Co(0001) with adsorbed CH₂C(C)NH₂ by rev-vdW-DF2 → d_min(C–Co), adsorbate C to surface Co 1.85 Å, max. C-C bond length (adsorbate) 1.46 Å, maximum C-H bond length within the adsorbate 1.13 Å, C–N bond distance in the adsorbate 1.37 Å, N–H bond distance in the adsorbate 1.02 Å